First-principles data

When PbSi₂Ge₂O₉ (space group Ama2, No. 40) is calculated with BEEF-vdW (remark: doubtful: it includes the strain energy of another functional's geometry), the mixing energy relative to PbSi₄O₉ and PbGe₄O₉ in the P-6c2 structure is 27.99 meV atom⁻¹.